When LiY3S4 [Pm-3m, no. 221] is calculated with r2SCAN, the zz component of the Li electric-field-gradient tensor in its principal axis system is 0.00 ×10²¹ V/m², the zz component of the Y electric-field-gradient tensor in its principal axis system is 0.49 ×10²¹ V/m² and the Y-site field-gradient asymmetry parameter is 0.00.